DFT results

| formula | space group | expt. | method | result |
|---|---|---|---|---|
| SrMg2AuGe | I4mm | - | r²SCAN | interband part of Im ε(ω) at a photon energy of 0.5 eV 31; interband part of Im ε(ω) at a photon energy of 0.75 eV 12; interband part of Im ε(ω) at a photon energy of 1 eV 7.8; interband part of Im ε(ω) at a photon energy of 1.25 eV 8.1; interband part of Im ε(ω) at a photon energy of 1.5 eV 12; interband part of Im ε(ω) at a photon energy of 2 eV 21 |
| MnO(SO$_4$) | #2 | - | r2SCAN+U | shortest S–O bond length 1.45 Å; shortest Mn–O bond length 1.78 Å |
| Na2Ta2(P2O7)3 | P63/m | - | r²SCAN | occupation n_5d per Ta atom 2.3; Ta 5d-band center vs. VBM (occupied states) -4.91 eV; occupation n_3p per P atom 1.1; P 3p-band center vs. VBM (occupied states) -5.28 eV; occupation n_2p per O atom 5.0; O 2p-band center vs. VBM (occupied states) -2.90 eV |
| Pt$_9$ZnSn$_2$ | #123 | - | r²SCAN | average net Bader charge per Pt atom -0.36 e; average net Bader charge per Zn atom 0.79 e; average net Bader charge per Sn atom 1.24 e |
| Bi$_2$NiZrO$_6$ | #14 | - | r2SCAN+U | electron effective mass 0.98 m0 |
| BaAu$_3$In$_3$ | #59 | - | r²SCAN | occupation n_5p per Ba atom 6.0; E$_F$-referenced center of mass of the occupied Ba 5p partial DOS -13.78 eV; occupation n_5d per Au atom 9.7; E$_F$-referenced center of mass of the occupied Au 5d partial DOS -4.73 eV; occupation n_5s per In atom 1.3; E$_F$-referenced center of mass of the occupied In 5s partial DOS -5.39 eV |
| Ti3RuPd4 | P4/mmm | - | r²SCAN | unscreened Drude plasma energy 3.68 eV; minimum Drude plasma frequency over polarization directions 2.59 eV; lowest plasmon energy ħω_pl 10.13 eV; solar absorptivity of the opaque material 47 %; visible light transmittance of a 10 nm film 17 %; spectral extent of optical hyperbolicity 0.00 eV |
| indite (FeIn$_2$S$_4$) | - | density 4.59 g/cm³ (indite) | r²SCAN | E$_{hull}$ 16 meV/atom; cohesive energy per atom 3.73 eV/atom; ρ$_{calc}$ 4.56 g cm⁻³ |